Crystal & Space group & Case & Functional & Remark & Result \\
\hline
gaseous Nb(OMe)2 & - & name: dimethoxoniobium & B2GP-PLYP-D3(BJ)//ωB97X-D3(BJ) & the doublet is spin-contaminated, so the true gap may differ much & electronic energy of the doublet relative to the quartet 0.49 eV \\
Ru(C2H4)(CO)2⁻ + CO channel of dissociative attachment to Ru(C2H4)(CO)3 in the gas phase & - & - & PBE0-D3(BJ)//ωB97X-D3(BJ) & not checked against measurements & thermochemical threshold energy at 0 K 0.14 eV \\
gaseous Ag(allyl) & - & name: (allyl)silver & ωB97M-V//ωB97X-D3(BJ) & - & C 2p share of the orbital emptied by vertical ionization 72 %; Ag 5s share of the orbital emptied by vertical ionization 20 %; root-mean-square radius of the orbital emptied by vertical ionization 2.1 Å \\
Hf2Si & I4/mcm, No. 140 & - & r2SCAN + spin-orbit coupling & not checked against measurements & ballistic conductance per area (across the (001) plane) 0.491 ×10¹⁵ S/m²; ballistic conductance per area (across the (100) plane) 0.269 ×10¹⁵ S/m²; ballistic conductance per area (across the (110) plane) 0.265 ×10¹⁵ S/m²; ballistic conductance per area (across the (101) plane) 0.434 ×10¹⁵ S/m²; ballistic conductance per area (across the (111) plane) 0.397 ×10¹⁵ S/m²; ballistic conductance per area (mean over all planes) 0.361 ×10¹⁵ S/m² \\
amorphous indium gallium zinc oxide with an atomic ratio of In:Ga:Zn = 2:2:1 & - & O atom (bonded to 2 Ga and 1 Zn; 3.52 Å from the defect) at interstitial H (charge -1; as a hydroxyl; nearest metals Zn at 2.5 Å, Ga at 2.5 Å, In at 2.7 Å, Ga at 2.8 Å and Ga at 2.8 Å) & LAK on r2SCAN geometries & such values missed their lab check; a learned potential made the glass; metals trap two of the electrons, and in HSE06 such forms are almost never as stable as charge +1 & quadrupole coupling C_Q of ¹⁷O 4.43 MHz \\
monoclinic HfO2 & P21/c, No. 14 & Cu atom occupying a Hf lattice site, charge 0, spin 1/2, about C1 symmetry, nucleus: Hf with 7 O at 2.04 to 2.25 Å, 3.49 Å from the atom with the most spin & DFT-HSE06 & hardly checked against measurements for such a metal; a lower, rearranged state exists; the isotropic part lacks core polarization & principal ¹⁷⁷Hf hyperfine value (smallest in size) -4.92 MHz; principal ¹⁷⁷Hf hyperfine value (middle in size) -5.83 MHz; principal ¹⁷⁷Hf hyperfine value (largest in size) -6.10 MHz \\
amorphous indium gallium zinc oxide with an atomic ratio of In:Ga:Zn = 1:3:6 & - & O atom (bonded to 2 Ga and 1 Zn; to 2 Ga and 2 Zn without the defect; 2.80 Å from the defect) at an O vacancy (charge 0; the missing O was bonded to 1 Ga and 2 Zn; nearest metals Ga at 1.5 Å, Zn at 1.6 Å, Zn at 2.6 Å, Ga at 2.9 Å and Zn at 3.7 Å) & DFT-r2SCAN & not checked against measurements; a learned potential made the glass; includes a lasting rearrangement of the glass; with the core hole its sign may differ & initial-state O 1s binding-energy shift (relative to its element's mean in the defect-free film) -0.11 eV; initial-state O 1s binding-energy shift (relative to the same atom without the defect) -0.66 eV \\
(-111) twinning boundary in the β polymorph of Ga2O3 & - & - & DFT-r2SCAN & - & radius of the largest interstitial hole, to the nearest nucleus 2.13 Å \\
Al & Fm-3m, No. 225 & free-standing 0.23 nm thick (111) film, conduction along [10-1] at 300 K, thickness of 1 atomic plane & DFT-r2SCAN & not checked against measurements & ballistic conductance per width 6.46 G₀/nm; ballistic conductance per cross-sectional area 2.17 ×10¹⁵ S/m²; ratio to the bulk's ballistic conductance per area 1.58; ratio to the bulk's conductivity (at the same constant relaxation time) 1.42 \\
short-circuited SrRuO3/PbTiO3/SrRuO3 (001) capacitor with a tetragonal P4mm film and SrO-terminated electrodes & - & 17-cation-layer film, TiO2 termination, biaxial epitaxial strain of -2%, SrRuO3 (cubic perovskite) strained to the film lattice, abrupt monodomain model & r2SCAN+rVV10 & this method missed its lab check; sensitive to spin; carriers spilled into the film in r2SCAN+rVV10, so barriers and fields reflect a pinned band edge, not the interface; includes any change in the interface's bonding & change in the electron barrier on polarization switching (pointing away from the electrode minus toward it) 2.34 eV; change in the electron barrier on polarization switching (pointing away from the electrode minus toward it, scaled to a thick film) 3.61 eV; effective screening length 0.145 Å \\
Ag & Fm-3m, No. 225 & free-standing 3.08 nm thick (100) film, at 300 K, for charge transport in the [011] direction in a slab of 15 atomic planes & PBEsol + non-self-consistent spin-orbit coupling on rescaled r2SCAN geometries & not checked against measurements & ballistic conductance per width (Fermi level shifted by -0.2 eV) 34.9 G₀/nm; ballistic conductance per width (Fermi level shifted by -0.1 eV) 35.3 G₀/nm; ballistic conductance per width (Fermi level shifted by +0.1 eV) 35.9 G₀/nm; ballistic conductance per width (Fermi level shifted by +0.2 eV) 36.4 G₀/nm \\
Ruddlesden-Popper-type Ca3Zr2O7 & - & (001) film at -2% biaxial strain, space group Cmc21 & DFT (LDA) & not checked against measurements & strain energy relative to the stress-free cell 155.7 meV per formula unit; mean in-plane stress (positive if tensile) -6.0 GPa \\
the gas-phase reaction SnMe3(OtBu) → SnMe2(OtBu) + Me & - & - & a collision-limit estimate on ωB97M-V//PBE0-D3(BJ) & not checked against measurements & log10 of an upper bound on the high-pressure rate constant in s⁻¹ (200 °C) -13.5; log10 of an upper bound on the high-pressure rate constant in s⁻¹ (300 °C) -7.9; log10 of an upper bound on the high-pressure rate constant in s⁻¹ (400 °C) -4.0 \\
cuprite Cu2O & - & Si atom occupying a Cu lattice site & DFT-r2SCAN & - & distance from the Si atom to its nearest neighbour, O (charge +1) 1.70 Å; displacement of the Si atom from the lattice site (charge +1) 0.82 Å \\
In-doped Ge (Fd-3m, 6.8×10²⁰ cm⁻³, 1.56 at.% substitutional In) & - & neutral dopants arranged periodically, cell fixed to the undoped r2SCAN cell & DFT-r2SCAN & not checked against measurements & calculated change in the band gap from the dopants' lattice strain alone -0.026 eV \\
amorphous indium gallium zinc oxide with an atomic ratio of In:Ga:Zn = 5:1:3 & - & O atom (of a hydroxyl; neighbours Zn at 2.01 Å (which has 4 O), In at 2.17 Å (5 O), In at 2.30 Å (6 O); H at 1.002 Å; 1.0 Å from the defect) at interstitial H (charge +1; as a hydroxyl; nearest metals Zn at 2.2 Å, Ga at 2.5 Å, In at 2.7 Å, In at 2.7 Å and In at 2.7 Å) & LAK with a full core hole on r2SCAN geometries & such values missed their lab check; a learned potential made the glass; the structure isn't a minimum in HSE06 & shift of the onset of the O K-edge absorption (relative to the same atom without the defect) 2.25 eV; shift of the centroid of the O K-edge absorption (relative to the same atom without the defect) 0.88 eV \\
sinoite (Si2N2O) & - & Zn atom occupying a Si lattice site, charge +1, spin 3/2, about C1 symmetry, nucleus: Si with 1 O at 1.61 Å and 3 N at 1.70 to 1.74 Å, 1.74 Å from the atom with the most spin, mean of 3 alike & PBEsol on HSE06 geometries & not fully relaxed; the isotropic part lacks core polarization & isotropic ²⁹Si hyperfine coupling a 7.94 MHz; axial ²⁹Si hyperfine coupling b (A∥ = a + 2b) 0.15 MHz \\
gas-phase dissociative attachment (e + Si(NH2)3 → NH2⁻ + Si(NH2)2) & - & - & PBE0-D3(BJ)//ωB97X-D3(BJ) & not checked against measurements & thermochemical threshold energy at 0 K 1.94 eV \\
initially bare monoclinic ZrO2(-111), after adsorbing 10.5 HBr per nm² & - & 1.33 nm² cell & r2SCAN+rVV10 & a rebuilt layer, which a real surface needn't reach & mean Bader charge before the modification (lifted surface O bonded to 2 H of the added atoms) -1.33 e; mean Bader charge after the modification (lifted surface O bonded to 2 H of the added atoms) -1.25 e; mean length of the intact back bonds to Zr before the modification (lifted surface O bonded to 2 H of the added atoms) 2.059 Å; mean length of the intact back bonds to Zr after the modification (lifted surface O bonded to 2 H of the added atoms) 2.209 Å \\
single Pt atom on free-standing monolayer 1H-TaS2 with one S of the top layer substituted by O & - & - & rev-vdW-DF2 & the same calculation in r2SCAN+rVV10 missed its lab check & binding energy (at its deepest site, against the free atom, positive if bound) 4.63 eV; energy relative to the free atom (at the transition state for passing through) -2.13 eV; energy relative to bulk Pt (at its deepest site) 1.28 eV; energy relative to bulk Pt (at the transition state for passing through) 3.77 eV; energy relative to an adatom on the pristine sheet (at its deepest site) -0.59 eV; energy relative to an adatom on the pristine sheet (at the transition state for passing through) 1.91 eV \\
added Ga atom in hydrogenated amorphous silicon carbide with 42% H (SiC:H) & - & q = 0, average of the lowest-energy sites of the cells & PBEsol on r2SCAN geometries & not checked against measurements; the glass is a bond-switching model & solution energy (against bulk Ga) 1.79 eV; solution energy (against a free Ga atom) -1.28 eV \\
AlN(10-10), with one NH2 on each top Al and one H on each top N & - & reaction N-H* + AlCl3 → N-AlCl2* + HCl (first ligand exchange), 0.93 nm² cell & ωB97M-V//r2SCAN+rVV10 & r2SCAN+rVV10 missed its lab check on barriers & activation barrier (from the adsorbed state) 0.79 eV; transition-state energy (relative to the separated reactants) -1.71 eV; reverse barrier (from the adsorbed products) 0.45 eV; overall barrier (largest rise from any state to a later one, desorption included) 1.44 eV \\
amorphous indium gallium zinc oxide with an atomic ratio of In:Ga:Zn = 3:2:1 & - & Ga atom (bonded to 4 O; 3.35 Å from the defect) at an O vacancy (charge +2; the missing O was bonded to 2 In and 1 Ga; nearest metals In at 2.0 Å, In at 2.4 Å, Ga at 2.6 Å, Ga at 3.0 Å and Ga at 3.4 Å) & LAK on r2SCAN geometries & such values missed their lab check; a learned potential made the glass & quadrupole coupling C_Q of ⁷¹Ga -11.5 MHz \\
bare NiSi (010) substrate (Pnma axes, b < a, c) & - & surface Ni atom (bonded to 5 Si, and to Ga of the adsorbate; 0.1 Å below the adsorbate-free surface's top heavy atom) beside intact adsorbed GaMe3, surface concentration Γ = 0.89 nm⁻² & PBEsol ΔSCF on r2SCAN+rVV10 geometries & its lab check passed, but had no case like this; the thin slab distorts; the surface is metastable, as it has a lower form; its calibration, in a metal, may not carry over; at best metastable, as a reacted form is lower & core-level Ni 2p3/2 binding energy (from the Fermi level, calibrated to one measured line) 853.09 eV \\
atomic F adsorbed on hydroxylated anatase TiO2(001), with 4.7 terminal OH per nm² & - & coverage 0.78 per nm² & HSE06-D3//r2SCAN+rVV10 & not checked against measurements; the real surface's reconstruction is left out & adsorption energy (negative if bound) -1.52 eV; adsorption energy (against half a free F2 molecule) -0.75 eV \\
amorphous InGaZnO4 (cooled at 3 K/ps) & - & O atom (bonded to 2 In and 1 Zn at 1.95 to 2.10 Å), defect-free, quenched sample 8 & LAK on r2SCAN geometries & such values missed their lab check; a learned potential made the glass; the sign means little, as η is near 1 & quadrupole coupling C_Q of ¹⁷O -2.72 MHz \\
amorphous indium gallium zinc oxide with an atomic ratio of In:Ga:Zn = 1:1:4 & - & O atom (bonded to 1 Ga and 3 Zn; 2.76 Å from the defect) at interstitial H (charge -1; as H on metal; nearest metals Zn at 1.7 Å, Zn at 1.8 Å, Zn at 2.4 Å, Zn at 2.6 Å and Zn at 2.6 Å) & DFT-r2SCAN & such values missed their lab check; a learned potential made the glass; usually not the lowest form at this charge & quadrupole coupling C_Q of ¹⁷O 2.41 MHz; field-gradient asymmetry η 0.45 \\
amorphous In-Ga mixed oxide with a molar In-to-Ga ratio of 1:1 & - & Ga atom (bonded to 5 O; 3.18 Å from the defect) at an O vacancy (charge 0; the missing O was bonded to 1 In and 2 Ga; nearest metals Ga at 1.7 Å, Ga at 1.7 Å, In at 2.5 Å, In at 2.9 Å and Ga at 3.2 Å) & DFT-r2SCAN & not checked against measurements; a learned potential made the glass; with the core hole its sign may differ & initial-state Ga 1s binding-energy shift (relative to its element's mean in the defect-free film) -0.28 eV; initial-state Ga 1s binding-energy shift (relative to the same atom without the defect) -0.06 eV \\
amorphous indium gallium zinc oxide with an atomic ratio of In:Ga:Zn = 3:1:2 & - & Ga atom (neighbours O at 1.83, 1.84, 1.88 and 1.96 Å; nearest metal Zn at 2.91 Å; 2.88 Å from the defect) at interstitial H (charge +1; as a hydroxyl; nearest metals In at 2.6 Å, In at 2.7 Å, Ga at 2.9 Å, In at 3.0 Å and Ga at 3.1 Å) & HSE06 ΔSCF on r2SCAN geometries & not checked against measurements; a learned potential made the glass; without the cell's charged background, about 0.2 eV higher per unit of positive charge & core-level Ga 2p binding-energy shift (relative to its element's mean in the defect-free film) 0.12 eV \\
Ce-doped monoclinic ZrO2 (P21/c) with 3.12% of cation sites substituted & - & fully relaxed, single Zr31CeO64 SQS & DFT-HSE06 & - & mean static permittivity (at fixed strain) 19.6; lowest principal static permittivity (at fixed strain) 16.7; middle principal static permittivity (at fixed strain) 20.3; highest principal static permittivity (at fixed strain) 22.0 \\
ferroelectric LiNbO3 & R3c & Zr on Li's site, in the growth that favours it most, with chemical potentials relative to the elements of -4.13 eV for Zr and -2.02 eV for Li & r2SCAN with HSE06 band edges & not checked against measurements & formation energy with Fermi level at valence band top (charge +3) -10.92 eV; formation energy with Fermi level in mid gap -3.37 eV \\
the gas-phase dissociative electron attachment e⁻ + AlMe2(CH2tBu) → AlMe2 + CH2tBu⁻ & - & - & r2SCAN-D4//ωB97X-D3(BJ) & not checked against measurements & thermochemical threshold energy at 0 K 3.13 eV \\